According to optB88-vdW//rev-vdW-DF2, CH<sub>2</sub>N* dissociation to CH<sub>2</sub>* + N* at the (110) surface of molybdenum (remark: not checked against measurements) has a Δ<sub>r</sub>E for separately adsorbed species of -0.53 eV.
At the rev-vdW-DF2//r2SCAN+rVV10 level, the reaction Hf(NEtMe)4 → C12H31HfN4* + H* (by C-H scission; Hf(NEtMe)4 = tetrakis(ethylmethylamido)hafnium) at a full inhibitor layer of acetylacetone (enol) (bound by Hacac → C5H7O2* + ½ H2; 2.5 per nm²), less one molecule per cell, on bare Ru(0001) (1.57 nm² cell) (remark: not checked against measurements; a product has no bond to the surface, and might desorb) shows a reaction energy from the separated reactants to the adsorbed products of -0.62 eV.